Calculated properties

## chalcopyrite BCuSe₂, -4.5% (001) biaxial strain
PET-MAD-S 1.6+D3(BJ) (machine-learned potential) results
strain energy: 32.18 meV/atom
average in-plane stress (tensile positive): -7.271 GPa

## Cs3AuGe4 (space group Pmmn), +2.4% biaxial strain in the (001) plane, other dimensions held
MACE-MPA-0+D3(BJ) (machine-learned potential) results
strain energy: 5.165 meV/atom
average in-plane stress (tensile positive): 0.882 GPa

## Ir₇Pt (space group Fmm2), +1.5% [001] uniaxial strain
GFN1-xTB (tight binding) results
strain energy: 2.812 meV/atom
uniaxial tensile stress (negative in compression): 3.303 GPa

## chalcopyrite MgSiP2 (space group I-42d), +1% uniaxial strain along [100], other dimensions held
PET-OMAD-S (machine-learned potential) results
strain energy: 0.790 meV/atom
uniaxial tensile stress (negative in compression): 1.188 GPa

## Rh₂ScTe₂Yb (space group P4̄m2), -0.5% (001) biaxial strain
PET-OMat-S (machine-learned potential) results
strain energy: 0.617 meV/atom
average in-plane stress (tensile positive): -0.929 GPa

## AlF₆La (space group Fm3̄m), -1% [110] uniaxial strain
AM05 results
strain energy: 0.245 meV/atom
uniaxial tensile stress (negative in compression): -0.447 GPa

## Ge₂LaMo₂O₁₆Y₃ (space group C2), +1.5% (010) biaxial strain
MACE-MPA-0 (machine-learned potential) results
strain energy: 4.636 meV/atom
average in-plane stress (tensile positive): 3.775 GPa

## Al6Si5 (space group R-3c), +1% uniaxial strain along [0001]
PET-OMat-S (machine-learned potential) results
strain energy: 0.848 meV/atom
uniaxial tensile stress (negative in compression): 1.379 GPa

## tetragonal CaTiO3 (space group I4/mcm), +1.5% uniaxial strain along [110]
r2SCAN meta-GGA results
strain energy: 2.230 meV/atom
uniaxial tensile stress (negative in compression): 4.184 GPa

## Mo₂RuTi₂ (space group I4/mmm), +1.2% [100] uniaxial strain
MACE-MPA-0 (machine-learned potential) results
strain energy: 2.385 meV/atom
uniaxial tensile stress (negative in compression): 4.111 GPa

## Ta3Ni4 (space group I4/mmm), +1.6% biaxial strain in the (110) plane
SevenNet-l3i5 (machine-learned potential) results
strain energy: 7.108 meV/atom
average in-plane stress (tensile positive): 5.105 GPa

## 4H-Ge, +4.5% shear, axes [112̄0] and [11̄00]
Tersoff (force field) results
strain energy: 8.303 meV/atom
shear component of the stress tensor: 2.589 GPa

## PtZn₇ (space group Fm3̄m), +0.5% (110) biaxial strain
SevenNet-0 (machine-learned potential) results
strain energy: 0.009 meV/atom
average in-plane stress (tensile positive): 0.032 GPa

## AsBa₂Cu₂P (space group P6̄m2), ε_biax = +3% in the (101̄0) plane, all other strains zero
PET-OMAD-S (machine-learned potential) results
strain energy: 16.85 meV/atom
average in-plane stress (tensile positive): 3.559 GPa

## Al₆Cu₃Fe₆Mn (space group C2), -0.5% (010) biaxial strain
PET-OMat-S (machine-learned potential) results
strain energy: 0.598 meV/atom
average in-plane stress (tensile positive): -1.606 GPa

## HgMgSe₃TeZn₂ (space group Cm), +1.5% (001) biaxial strain
PET-OMat-S (machine-learned potential) results
strain energy: 2.011 meV/atom
average in-plane stress (tensile positive): 0.760 GPa

## Sr3Mg2P4 (space group C2/m), +1% biaxial strain in the (100) plane
PET-OMat-S (machine-learned potential) results
strain energy: 1.627 meV/atom
average in-plane stress (tensile positive): 1.032 GPa

## GaPd₅Zr (space group P4/mmm), -2% [001] uniaxial strain
r2SCAN+SOC results
remark: doubtful
strain energy: 2.305 meV/atom

## GeSc₄Se₇ (space group P3̄m1), +2.25% [112̄0] uniaxial strain
rev-vdW-DF2 results
strain energy: 3.038 meV/atom
uniaxial tensile stress (negative in compression): 1.834 GPa

## 4H-SZn, uniaxial [11̄00] strain of -3%, laterally clamped
Stillinger-Weber (force field) results
strain energy: 7.896 meV/atom
uniaxial tensile stress (negative in compression): -4.916 GPa

## 2H-CuO₂Y (space group P6₃/mmc), -1.2% (101̄0) biaxial strain
DFT (PBEsol) results
strain energy: 4.082 meV/atom
average in-plane stress (tensile positive): -3.262 GPa

## Pd5Cu4 (space group I4/mmm), -1% biaxial strain in the (100) plane
PET-MAD-S 1.6 (machine-learned potential) results
strain energy: 1.855 meV/atom
average in-plane stress (tensile positive): -2.199 GPa

## C₂PtTb (space group Amm2), +2% [100] uniaxial strain
PET-OMat-S (machine-learned potential) results
strain energy: 2.617 meV/atom
uniaxial tensile stress (negative in compression): 2.948 GPa

## Al₁₀Cu₂MoW₃ (space group P4/mmm), +1% (001) biaxial strain
r2SCAN meta-GGA results
strain energy: 3.375 meV/atom
average in-plane stress (tensile positive): 3.742 GPa

## CoHf₄P (space group P4/mcc), -1.5% [001] uniaxial strain
DFT (PBEsol) results
remark: doubtful
strain energy: 2.375 meV/atom

## O₂RbSm (space group R3̄m), +1.5% [0001] uniaxial strain
MACE-MPA-0 (machine-learned potential) results
strain energy: 1.404 meV/atom
uniaxial tensile stress (negative in compression): 1.603 GPa

## CH₃Cl₃Sn (space group Pnma), +1.2% shear, axes [001] and [010]
PET-MAD-S 1.6+D3(BJ) (machine-learned potential) results
strain energy: 0.013 meV/atom
shear component of the stress tensor: 0.038 GPa

## AgAuIn₂Pd₂ (space group P3m1), +2% (0001) biaxial strain
DFT (PBEsol) results
remark: doubtful
strain energy: 11.03 meV/atom

## CdCr₂O₆V (space group R3), +3% [112̄0] uniaxial strain
r2SCAN meta-GGA results
remark: doubtful: the cells may differ in a second way, such as a distortion that only some of them made, so their differences needn't come from the stated change
strain energy: -5.563 meV/atom

## As₃GaIn₃P (space group Cm), +2% (001) biaxial strain
SevenNet-0 (machine-learned potential) results
strain energy: 5.083 meV/atom
average in-plane stress (tensile positive): 1.467 GPa

## CoFe₆Ni (space group Cmmm), +6.75% shear, axes [010] and [100]
MEAM (force field) results
strain energy: 21.42 meV/atom
shear component of the stress tensor: 8.792 GPa

## Cd₂PbSTe₂ (space group Imm2), +0.5% (001) biaxial strain
r2SCAN meta-GGA results
strain energy: 0.123 meV/atom
average in-plane stress (tensile positive): 0.137 GPa